First-principles data

| compound | system | functional | remark | thermodynamically stable charge state across the entire band gap of Si [e] |
|---|---|---|---|---|
| threefold-coordinated Si defect (bonded to three Si) to which F is added, near the interface of SiO2 on (001)-oriented Si | 0.8 Å from interface 2 on the Si side | DFT-HSE06 | one site in one model; shallow levels aren't counted; a lower structure may be missing | 0.00 |